Simulation summary

Compound & Symmetry & Functional & Result \\
\hline
rhombohedral YAu$_2$Zn$_2$Ga$_2$ & R-3m & r²SCAN & mean Bader basin volume (Y) 16.2 Å³; mean Bader basin volume (Au) 23.9 Å³; mean Bader basin volume (Zn) 14.0 Å³; mean Bader basin volume (Ga) 17.7 Å³ \\
orthorhombic TaAlB & Cmcm & r²SCAN & mean Bader basin volume (Ta) 15.3 Å³; mean Bader basin volume (Al) 12.0 Å³; mean Bader basin volume (B) 10.0 Å³ \\
tetragonal V$_4$Ni$_5$Rh$_4$ & I4/m & r²SCAN & mean Bader basin volume (V) 9.1 Å³; mean Bader basin volume (Ni) 11.8 Å³; mean Bader basin volume (Rh) 16.3 Å³ \\
tetragonal Ti$_2$Pt$_9$Sb & P4/mmm & r²SCAN & mean Bader basin volume (Ti) 8.8 Å³; mean Bader basin volume (Pt) 17.1 Å³; mean Bader basin volume (Sb) 15.8 Å³ \\